Calculated properties

Within r2SCAN on HSE06 geometries, the As_Ga–Ga_As pair in gallium(III) arsenide (charge -1, spin 1/2, about C3v symmetry) (remark: this charge is never the stable one) is found to have a spin population summed over all As atoms of 0.75 electrons and a spin population summed over all Ga atoms of 0.25 electrons.